Calculations on P at a vacancy trap on the N sublattice of Mo1 N1 in Pnma (P with 6 Mo and 6 N neighbors, including N vacancy formation, chemical potentials from gaseous P2 for P and the pure element for N) with r2SCAN+rVV10 on rescaled r2SCAN geometries (remark: not checked against measurements; the defect's cell may have distorted, which slightly raises its energy) yield an energy of solution ΔE_sol (ZPE not included) of 1.35 eV and a zero-point-corrected dissolution energy (zero-point term from r²SCAN) of 1.41 eV.
Calculations on I at a vacancy trap on the Ni sublattice of Al1 Ni1 in Pm-3m (8 Al and 6 Ni around I, counting Ni vacancy formation relative to pure Ni, I supplied by HI with loss of H2) with r2SCAN (remark: not checked against measurements) yield an energy of solution ΔE_sol (ZPE not included) of 6.94 eV and a zero-point-corrected energy of solution ΔE_sol of 6.96 eV.
With RPBE on rescaled r2SCAN geometries, we obtain for P at a vacancy trap on the N sublattice of N1 Ti2 in P42/mnm (P uptake from PH3 with H2 evolution, at a site bordered by 6 Ti, counting the cost of creating the vacancy by moving one N to its elemental phase) (remark: not checked against measurements) an energy of solution ΔE_sol (ZPE not included) of 2.70 eV and a zero-point-corrected dissolution energy (zero-point term from r²SCAN) of 2.56 eV.
Calculations on an extra Ge atom in amorphous SiO2 with one OH group to six Si (charge +2, Fermi level at mid-gap, mean over cells' lowest sites) with r2SCAN (remark: not checked against measurements; the glass is a bond-switching model) yield a formation energy in the Ge-rich limit (bulk Ge reference) of 3.11 eV and a dissolution energy with respect to a free Ge atom of -0.77 eV.
With r2SCAN, we obtain for an In dopant on an Al site in Al3 Ru2 in I4/mmm (lowest-energy inequivalent site) (remark: not checked against measurements) a heat of solution of indium (references: bulk In and bulk Al) of 1.66 eV.
With r2SCAN, we obtain for a Sb dopant on a Nb site in Al3 Nb1 in I4/mmm (remark: not checked against measurements) a heat of solution of antimony (references: bulk Sb and bulk Nb) of 5.61 eV.
Calculations on a single Y impurity atom in glassy SiO2 with 1 OH group to 6 Si (q = +2 e, Fermi level in mid-gap, arithmetic mean over the global-minimum sites of the cells) with PBEsol on r2SCAN geometries (remark: not checked against measurements; the glass is a bond-switching model) yield a formation energy in the Y-rich limit (bulk Y reference) of -0.55 eV and a dissolution energy with respect to a free Y atom of -5.16 eV.
Calculations on a Rh dopant on a N site in N1 Zr1 in Fm-3m (rich limits from the elemental reference phases or the onset of spontaneous vacancy formation, neglecting secondary compound phases) with optB86b-vdW on r2SCAN geometries (remark: not checked against measurements) yield a solution energy of Rh under Zr-rich conditions, relative to bulk Rh of 2.39 eV and a solution energy of Rh under N-rich conditions, relative to bulk Rh of 5.21 eV.
Calculations on B at a vacancy trap on the Ti sublattice of C1 N1 Ti2 in I41/amd (V_Ti-trapped B, 1 N/2 C coordination, V_Ti formation counted, B delivered by B2H6 with H2 evolved, pure Ti reference) with r2SCAN+rVV10 on rescaled r2SCAN geometries (remark: not checked against measurements) yield an energy of solution ΔE_sol (ZPE not included) of 5.16 eV and a zero-point-corrected dissolution energy (zero-point term from r²SCAN) of 4.84 eV.
With DD-PBE0 on r2SCAN geometries, we obtain for an extra Ir atom in amorphous In2O3 (charge -1, Fermi level at mid-gap, mean over cells' lowest sites) (remark: not checked against measurements; a learned potential made the glass; charge or spin leaves the guest in some cells; an electronic state is unsure) a dissolution energy with respect to a free Ir atom of -3.49 eV.
With r2SCAN, we obtain for an Li atom dissolved interstitially in amorphous Ti35Al15N50 (starting positions at the largest voids, after relaxation, mean over sites) (remark: not checked against measurements; a learned potential made the glass) a formation energy in the Li-rich limit (bulk Li reference) of -0.58 eV.
With PBE0-D3(BJ) on r2SCAN+rVV10 geometries, we obtain for one Ne atom in amorphous GeS2 (at one cell's lowest site, centred 3.33 Å from the nearest atom of the undisturbed glass, closest contact Ne to S 3.34 Å) (remark: not checked against measurements; a learned potential made the glass) a solution energy E_sol (gas-phase reference, negative = bound) of -0.08 eV.
Calculations on F at a vacancy trap on the Al sublattice of Al1 C1 Ti2 in P63/mmc (F coordinated by 3 Ti, vacancy formation energy included, F referenced to F2 gas and removed Al to elemental Al) with RPBE on rescaled r2SCAN geometries (remark: not checked against measurements) yield an energy of solution ΔE_sol (ZPE not included) of -1.49 eV and a zero-point-corrected dissolution energy (zero-point term from r²SCAN) of -1.46 eV.
Calculations on an Zr atom dissolved interstitially in amorphous Ta4N (starting positions at the largest voids, after relaxation, mean over sites) with PBEsol on r2SCAN geometries (remark: not checked against measurements; a learned potential made the glass) yield a formation energy in the Zr-rich limit (bulk Zr reference) of 0.21 eV.
Calculations on a Pd dopant on a Pt site in Al2 Pt1 in Fm-3m with PBEsol on r2SCAN geometries (remark: not checked against measurements) yield a heat of solution of palladium (references: bulk Pd and bulk Pt) of 0.77 eV.
Calculations on O at a vacancy trap on the Si sublattice of Co1 Si2 in Fm-3m (O coordinated by 1 Si and 2 Co, vacancy formation energy included, O referenced to O2 gas and removed Si to elemental Si) with r2SCAN+rVV10 on rescaled r2SCAN geometries (remark: not checked against measurements) yield an energy of solution ΔE_sol (ZPE not included) of 0.89 eV and a zero-point-corrected dissolution energy (zero-point term from r²SCAN) of 0.93 eV.
With RPBE on r2SCAN geometries, we obtain for a Ca dopant on a Zr site in B2 Zr1 in P6/mmm (rich limits from the elemental reference phases or the onset of spontaneous vacancy formation, neglecting secondary compound phases) (remark: not checked against measurements; may not be converged with the cell's size) a solution energy of Ca under Zr-rich conditions, relative to bulk Ca of 2.73 eV and a solution energy of Ca under B-rich conditions, relative to bulk Ca of -0.26 eV.
Calculations on a Pd dopant on an Al site in Al1 N1 Ti2 in P63/mmc with RPBE on r2SCAN geometries (remark: not checked against measurements) yield a heat of solution of palladium (references: bulk Pd and bulk Al) of -0.02 eV.
With PBEsol on r2SCAN geometries, we obtain for Ga on Al's site in ScAl in Pm-3m (rich limits set by the pure elements or spontaneous vacancies, ignoring other compounds) (remark: not checked against measurements) a solution energy of Ga under Sc-rich conditions, relative to bulk Ga of -1.24 eV and a solution energy of Ga under Al-rich conditions, relative to bulk Ga of -0.30 eV.
With r2SCAN+rVV10 on r2SCAN geometries, we obtain for an Zr atom dissolved interstitially in amorphous Si3N4 (q = +4 e, Fermi level in mid-gap, arithmetic mean over the global-minimum sites of the cells) (remark: not checked against measurements; a learned potential made the glass; the guest binds to a flaw of the glass in some cells) a formation energy in the Zr-rich limit (bulk Zr reference) of 2.62 eV and a dissolution energy with respect to a free Zr atom of -3.34 eV.
Calculations on a Mg interstitial in N5 Ta4 in I4/m with PBEsol on r2SCAN geometries (remark: not checked against measurements) yield a Mg defect formation energy (reference: elemental bulk Mg) of -0.45 eV.
Calculations on a K dopant on an Al site in Al1 Os1 in Pm-3m (rich limits from the elemental reference phases or the onset of spontaneous vacancy formation, neglecting secondary compound phases) with PBEsol on r2SCAN geometries (remark: not checked against measurements) yield a solution energy of K under Os-rich conditions, relative to bulk K of 7.55 eV and a solution energy of K under Al-rich conditions, relative to bulk K of 8.25 eV.
With r2SCAN+rVV10 on r2SCAN geometries, we obtain for an interstitial Ta impurity in carbon-doped silicon oxide (SiCOH) with 2 CH3 per 3 Si (q = +1 e, Fermi level in mid-gap, arithmetic mean over the global-minimum sites of the cells) (remark: not checked against measurements; the glass is a bond-switching model) a formation energy in the Ta-rich limit (bulk Ta reference) of 3.66 eV and a dissolution energy with respect to a free Ta atom of -4.64 eV.
With r2SCAN+rVV10 on r2SCAN geometries, we obtain for an Ni atom dissolved interstitially in amorphous Zr2Al2O7 (q = +1 e, Fermi level in mid-gap, arithmetic mean over the global-minimum sites of the cells) (remark: not checked against measurements; a learned potential made the glass) a formation energy in the Ni-rich limit (bulk Ni reference) of 0.93 eV and a dissolution energy with respect to a free Ni atom of -3.92 eV.